DFT results

According to r2SCAN+rVV10, a film of Pnma NiSi (111) on R-3m Ba2PCl (0001) (remark: this method failed a lab check: work of separation) has a work of separation of 0.637 J/m2. At the r2SCAN+rVV10 level, NbTa2Te6 in C2/m shows a shear modulus μ of 26 GPa and an elastic modulus of 65 GPa. At the r2SCAN+rVV10 level, Fm-3m Rh(111) on Fm-3m Rb2PtCl6(111) shows a d_min (film–substrate) of 2.42 Å and an interface dipole potential of 0.446 eV. According to r2SCAN+rVV10, a film of Pm-3m VRh3 (110) on P2/c Lu2WO6 (100), coincidence cell 2 (remark: this method failed a lab check: work of separation) has a work of separation of 2.11 J/m2. According to r2SCAN+rVV10 with HSE06 band edges, P63/mmc K3Sb (10-10) grown on P63/mmc MoTe2 (0001), coincidence cell 2 has a hole barrier from K3Sb into MoTe2 of 0.669 eV and an electron barrier from MoTe2 into K3Sb of 0.329 eV. According to r2SCAN+rVV10, P4/mmm TiAl(110) on Fm-3m Th(100) has a work of separation of 2.44 J/m2, a d_min (film–substrate) of 2.97 Å and a Φ(TiAl) − Φ(Th) of 0.576 eV. According to r2SCAN+rVV10, a film of Fm-3m CoSi2 (110) on Pnma Ca3AsN (100) (remark: this method failed a lab check: work of separation) has a work of separation of 1.83 J/m2. According to a dielectric-dependent hybrid with spin–orbit coupling, the junction between PbTiO3 and BaTiO3, coherently strained to (001)-oriented PbTiO3 has a hole barrier from PbTiO3 into BaTiO3 of 0.841 eV, a calculated band gap Eg of PbTiO3 of 2.47 eV and a calculated band gap Eg of BaTiO3 of 3.20 eV.